Calculated properties

formula & case & functional & remark & result \\
\hline
amorphous In-Ga oxide (In:Ga = 1:5) & Ga atom (bonded to 4 O; 2.96 Å from the defect) at an O vacancy holding one H (charge -1; as H on metal; the missing O was bonded to 1 In and 2 Ga; nearest metals Ga at 1.7 Å, In at 1.9 Å, Ga at 2.1 Å, Ga at 3.1 Å and Ga at 3.6 Å) & r2SCAN & such values missed their lab check; a learned potential made the glass; metals trap two of the electrons, and in HSE06 such forms are almost never as stable as charge +1; the sign means little, as η is near 1 & quadrupole coupling C_Q of ⁷¹Ga 15.3 MHz; field-gradient asymmetry η 0.95 \\
ZB GaAs & silicon-for-arsenic substitution next to an arsenic monovacancy (SiAs–VAs), total spin moment of 0 μB in the +2 charge state and 1 μB in the +1 charge state & r2SCAN & one charge is never the lowest (negative U); such values missed their lab check & emission width at 0 K (electron capture at charge +2) 0.11 eV \\
In-Zn-O in the amorphous phase (In:Zn at. ratio 5:1) & In atom (bonded to 5 O at 2.07 to 2.32 Å), pristine, quenched model 6 & r2SCAN & such values missed their lab check, which had only other elements; a learned potential made the glass & quadrupole coupling C_Q of ¹¹⁵In -247 MHz; field-gradient asymmetry η 0.69 \\
gaseous NaC8F6H6NO, the monomer of Na4(C8H6F6NO)4 (C8H6F6NO has SMILES C=CCN=C(C=C([O-])C(F)(F)F)C(F)(F)F) & from the crystalline phase in P21/c with Z$_{prim}$ = 4, one ordered configuration of the disordered structure & rev-vdW-DF2 & - & dipole moment 8.54 D \\
amorphous In-Ga-Zn-O (In:Ga:Zn = 2:1:2) & O atom (bonded to 1 Ga and 3 Zn; 2.43 Å from the defect) at an O vacancy holding one H (charge -1; as H on metal; the missing O was bonded to 2 In and 2 Zn; nearest metals In at 2.0 Å, Zn at 2.0 Å, In at 2.1 Å, Zn at 2.3 Å and Ga at 3.4 Å) & LAK on r2SCAN geometries & such values missed their lab check; a learned potential made the glass; it may ionize in a larger cell; metals trap two of the electrons, and in HSE06 such forms are almost never as stable as charge +1; the sign means little, as η is near 1 & quadrupole coupling C_Q of ¹⁷O -2.24 MHz \\
reaction Rh(CH$_{2}$CHCH$_{2}$)$_{3}$(g) + 3/2 CH$_{3}$OH(g) → Rh(s) + 3 CH$_{3}$CHCH$_{2}$(g) + 3/2 HCHO(g) & - & CCSD(T) with measured sublimation enthalpies & - & reaction enthalpy at 298 K -0.51 eV \\
monoclinic ZrO$_{2}$ & hafnium-for-zirconium substitution next to a hafnium-for-zirconium substitution (HfZr–HfZr), charge 0, atom: O with 2 Hf at 2.14 to 2.25 Å and 2 Zr at 2.17 to 2.28 Å, 2.1 Å from the defect & HSE06 ΔSCF on r2SCAN geometries & such values missed their lab check & core-level O 1s binding-energy shift (relative to the same site in the perfect crystal) 0.02 eV; core-level O 1s binding-energy shift (relative to the mean over O's sites in the perfect crystal) 0.27 eV \\
bare (110)-oriented tungsten surface & O atom (in C11H10Co2O5; bonded to C, and to 3 W of the surface) of the adsorbed product of the step CCTBA → CO* + C11H10Co2O5* (CCTBA dissociates at its Co-C bond), 0.88 nm⁻² coverage & RPBE ΔSCF on r2SCAN+rVV10 geometries & not checked against measurements; the product may have lower forms & core-level O 1s binding-energy shift (relative to O bonded to C in gaseous CCTBA, after adding the adsorbate-free surface's work function) -2.50 eV \\
HF-modified (0.7 nm⁻²) reconstructed a-SiO$_{2}$ surface with OH & recoil ejection of Si(OH)2 from the surface, surface-normal impulse toward the vacuum on all of Si(OH)$_{2}$, linked to the slab by 2 Si–O bonds, its Si located 2.52 Å below the uppermost atom, 1.45 nm² cell at 0 K & r2SCAN molecular dynamics & not checked against measurements; a learned potential made the glass; the threshold for a recoil of one of its atoms alone could be quite different & threshold recoil energy (at which the Si leaves as SiO(OH)2) 16.2 eV \\
short-circuited W(110)/Hf$_{0.5}$Zr$_{0.5}$O$_{2}$(001)/W(110) capacitor with a polar Pca2_1 film & 8 cation planes thick, ordered alloy, bcc W strained to fit the film, abrupt single-domain model, polarization counted from cubic fluorite, with Hf in place of all the outermost cations at its top interface, polarized away from the top interface & PBEsol with a finer k-mesh on r2SCAN+rVV10 geometries & the same calculation in HSE06 missed its lab check & electron barrier (interface that the polarization points away from) 1.25 eV; electron barrier (interface that the polarization points toward) 1.78 eV; hole barrier (interface that the polarization points away from) 2.80 eV; hole barrier (interface that the polarization points toward) 2.27 eV \\
AlP (F-43m) with a substitutional tellurium concentration of 1.5×10²¹ cm⁻³ (6.25% of the phosphorus sublattice) & periodically repeated neutral dopants, lattice constants fixed at the undoped r2SCAN values, no SOC & LAK on r2SCAN geometries & not checked against measurements & shift on doping of the lowest level into which the conduction band edge splits -0.390 eV; spectral weight of the lowest level into which the conduction band edge splits 33 %; shift on doping of the second-lowest level into which the conduction band edge splits 0.029 eV; spectral weight of the second-lowest level into which the conduction band edge splits 66 % \\
sapphire (Al$_{2}$O$_{3}$) & calcium-for-aluminum substitution next to a fluorine-for-oxygen substitution (CaAl–FO), charge +1, spin 1/2, about C1 symmetry, nucleus: Al with 6 O at 1.80 to 2.17 Å, 2.17 Å from the atom with the most spin & HSE06 & the isotropic part lacks core polarization & principal ²⁷Al hyperfine value (smallest in size) -22.4 MHz; principal ²⁷Al hyperfine value (middle in size) -23.5 MHz; principal ²⁷Al hyperfine value (largest in size) -24.2 MHz \\
diamond (C) & vanadium at a substitutional site, charge 0, spin 1/2, about D2d symmetry, nucleus: C with 4 C at 1.53 to 1.55 Å, 3.92 Å from the atom with the most spin, mean of 4 alike & HSE06 & - & isotropic ¹³C hyperfine coupling a -1.23 MHz; axial ¹³C hyperfine coupling b (A∥ = a + 2b) 0.17 MHz; net spin on the atom (in its Voronoi cell) -0.001 electrons; net p spin on the atom (in its PAW sphere) -0.001 electrons \\
cubic ZnS & sulfur on the zinc site (SZn), charge 0, atom: S with 3 Zn at 2.25 Å, 3.2 Å from the defect & r2SCAN & - & Bader charge of S (ground state) -0.92 e; change in the Bader charge of S (from the perfect crystal) 0.02 e \\
Br/Cu(110) at a coverage of 8.4 atoms/nm² & recoil ejection of Br from the surface, Br bonded to 5 Cu atoms of the slab and 0.16 Å lower than the highest atom, initial velocity along the outward normal, 0.72 nm² supercell, T = 0 K & r2SCAN & - & mean length of its Br-Cu bonds to the surface (before the kick) 2.73 Å; Bader charge of the kicked Br (before the kick) -0.43 e; mean Bader charge of the Cu bonded to it (before the kick) 0.21 e \\
H interstitial in amorphous In-Ti-O (In:Ti = 5:1) & model 5 (155 atoms/cell) & HSE06 & a learned potential made the glass; not checked against measurements; the RPA puts such levels lower in energy & transition level below conduction band (+1/-1, between each charge's most stable site, counting only the hydride at -1) -0.92 eV; transition level below conduction band (+1/-1, between each charge's most stable site) -0.56 eV \\